Simulation summary

monoclinic In$_{4}$Ga$_{3}$As$_{3}$Sb$_{4}$ (No. 8) by PET-OMat-S (machine-learned potential) -> G$_{VRH}$ 24.66 GPa, VRH Young's modulus 62.33 GPa, isotropic Poisson ratio (VRH) 0.264, empirical Vickers hardness estimate 3.724 GPa, longitudinal sound velocity v$_{l}$ (polycrystalline) 3.794 km s⁻¹, shear sound speed (polycrystalline) 2.149 km s⁻¹
monoclinic PdNiGe$_{2}$ (No. 11), (010) biaxial strain, ε = -1.5% by PBEsol -> longest Ge–neighbour distance in the first coordination sphere 2.787 Å, out-of-plane strain ε$_{⊥}$ for the (010) orientation 2.163 %